Formula; Symmetry; Case; Theory; 100 × F_cubic/F_harmonic at classical thermal displacements; Four-phonon share of heat-carrying phonon scattering in per cent; Coherences' conductivity κC as a percentage of total lattice thermal conductivity
delafossite palladium cobaltate; R-3m, No. 166; at 600 K; r²SCAN+U; 17; 14; 0.00
ThP2S6; P4_2/m, No. 84; at 600 K; r²SCAN+rVV10; 22; 25; 15
GaSiPS; P3m1, No. 156; at 300 K; r²SCAN+rVV10; 16; 9; 0.00
NiMn4O8; C2/m; at 600 K; r²SCAN+U; 19; 11; 9